rev-vdW-DF2 predicts that Al1 Cu1 Hf2 [Amm2] has a density of electronic states g(E) within roughly 0.2 eV on either side of the Fermi level of 1.047 states/eV per atom and a mean magnitude of the group velocity on the Fermi surface of 2.702 10⁵ m/s.